DFT results

According to LDA, Ti4NbCu3 (P4/mmm) (remark: doubtful: it includes the strain energy of another functional's geometry) has an E_f of -0.01 eV atom⁻¹.
At the r2SCAN+rVV10+SOC level, GaB4As2P2Sb (P1) shows an E_f of -0.13 eV atom⁻¹.
At the HSE level, Au6CdAg (Cmmm) shows an E_f of -0.11 eV atom⁻¹.
According to GGA-PBEsol, BaPdO3 (C2/m) has an E_f of -1.56 eV atom⁻¹.